Within DFT-PBEsol, tetragonal Cu$_3$Al [P4/mmm, No. 123] is found to have a density of states within about 0.2 eV of the Fermi level of 0.297 states/eV per atom and a mean Fermi velocity of 10.73 10⁵ m/s. W2Mo2S3Se5 [Pm] (+2.4% biaxial strain in the (001) plane) was studied in MACE-MPA-0+D3(BJ) (machine-learned potential), where its energy relative to the unstrained cell equals 15.87 meV/atom and its mean in-plane stress, positive in tension equals 5.262 GPa.